Q: What does LDA give for HfSSe(S-Hf-Se)/HfSe2 on sliding AbC AbC → AbC BcA, HfSSe on top and its atoms listed from the bottom (stacking order: bottom → top, anions: uppercase, in-plane lattices: strained to match) (remark: not checked against measurements; rough, as the gap is nearly or fully closed)?
A: The electrostatic potential step change (top − bottom, in vacuum) is -78.1 mV, the switchable 2D polarization (half the absolute change in out-of-plane dipole moment per unit area) is 0.346 pC/m, the interlayer sliding barrier out of the AbC AbC stacking is 40.01 meV per unit cell, the sliding barrier per area out of AbC AbC stacking is 3.476 meV/Å^2, the sliding barrier out of AbC BcA stacking is 0.99 meV per unit cell and the peak interlayer shear stress out of AbC AbC stacking is 589 MPa.

Task: estimate the HSE06-D3(BJ) on r2SCAN+rVV10 geometries result for a bilayer of H-WSeTe (Se-W-Te from the bottom) on H-WSeTe (Te-W-Se from the bottom) sliding from AbA BcB to AbA CaC stacking (stacking sequence read from the bottom up, capital letters denote anions) (remark: not checked against measurements).
Answer: electrostatic potential step change (top − bottom, in vacuum) 123.3 mV and switchable 2D polarization (half the absolute change in out-of-plane dipole moment per unit area) 0.546 pC/m

Task: estimate the HSE06-D3(BJ) on r2SCAN+rVV10 geometries result for a bilayer of α-In2Se3-type In2S3 (fourfold side down) on α-In2Se3-type In2S3 (fourfold side up) sliding from AcBbA BcCaB to AcBbA CaAbC stacking (biaxial strain ε = -4%, site order: bottom to top, uppercase = anion) (remark: not checked against measurements; a layer's own planes slip at some shifts, so it may keep its form only by symmetry).
Answer: electrostatic potential step change (top − bottom, in vacuum) -6.9 mV and switchable 2D polarization (half the absolute change in out-of-plane dipole moment per unit area) 0.030 pC/m

Q: What does HSE06-D3(BJ) on r2SCAN+rVV10 geometries give for a bilayer of HfSSe (S-Hf-Se from the bottom) on HfSSe (Se-Hf-S from the bottom) sliding from AcB CaB to AcB AbC stacking (stacking sequence read from the bottom up, capital letters denote anions) (remark: not checked against measurements)?
A: The electrostatic potential step change (top − bottom, in vacuum) is 13.3 mV and the switchable 2D polarization (half the absolute change in out-of-plane dipole moment per unit area) is 0.059 pC/m.